{"compound": "Al3As5In2", "space_group": "I-4m2, no. 119", "system": "at 2 GPa", "method": "r2SCAN", "remark": "without LO-TO splitting", "top optical phonon [cm⁻¹]": 385}
{"compound": "CNTa2V2", "space_group": "Pm, no. 6", "method": "r2SCAN", "electron-phonon coupling constant λ": 0.434, "electrons' mean free path at 300 K [nm]": 5.230}